Computed values

HSE06 run on H4MnO2Br2 [C2/m], +1% uniaxial strain along [010] (remark: not the ground state) finished: magnetic moment per atom = 0.56 Bohr magnetons per atom
PBE run on BeCd2ZnSe4 [Pm, no. 6] finished: atomic volume = 24.7 Å³ per atom